Calculated properties

1. copper cadmium zinc oxide (Cu4CdZnO8) (space group I-4m2, #119): AMSET without the carriers' screening of phonons (r2SCAN's bands fitted to HSE06's, with spin-orbit coupling) fraction of electron scattering due to polar phonons in the pure crystal at 900 K 91 %, n-type power factor anisotropy at 900 K (AMSET, best-axis peak over worst-axis value at the same doping) 194.8, peak n-type thermoelectric power factor S²σ at 900 K along the most favorable axis, from AMSET 24.1 μW/(cm K²), electrical conductivity σ calculated with AMSET for 10¹⁹ cm⁻³ electron doping at 900 K 5 S/cm, electron mobility at n = 10¹⁹ cm⁻³ and 900 K (AMSET) 3 cm²/Vs
2. molybdenum(VI) oxide (space group R3, #146), temperature: 900, carriers: electrons, doping: 19: r²SCAN fraction of electron scattering due to polar phonons in the pure crystal at 900 K 86 %, inverse electron lifetime due to polar phonons in the impurity-free crystal at 900 K 443.2 per ps, electrical conductivity σ calculated with AMSET for 10¹⁹ cm⁻³ electron doping at 900 K 2 S/cm, conduction-band deformation potential 1.1 eV, ε_inf specified in the AMSET settings 5.2, εs (AMSET input) 14.9